DFT results

Q: What does PBEsol ΔSCF on r²SCAN+rVV10 geometries give for a Cl atom (in Cl3Si; bonded to Si; Cl-Si 2.11 Å) of the adsorbed product of the step Si2Cl6 → SiCl3* + SiCl3* (SiCl3 = trichlorosilyl) on bare, unpassivated (100) MgO (adsorbate coverage of 0.71 per nm²) (remark: its lab check passed, but had no case like this; the product may have lower forms)?
A: The Cl 2p3/2 core ionization energy (relative to the vacuum level of the surface with no adsorbate, calibrated using one experimental peak) is 203.05 eV.